Calculated properties

crystal; symmetry; functional; result
Y2LaInO; P4/mmm; DFT-PBEsol; "resistivity–mean free path product in the basal plane 16.18 10⁻¹⁶ Ω m²; ρ0 × λ (∥ c) 15.40 10⁻¹⁶ Ω m²; Poisson's ratio νH in the Hill approximation 0.268; polycrystalline longitudinal sound velocity 4.647 km s⁻¹; S-wave velocity of the polycrystalline material 2.615 km s⁻¹; Debye temperature (elastic) 306.6 K"
Li4Ta3NbO12; Im-3m; DFT (LDA); calculated minimum direct band gap 2.055 eV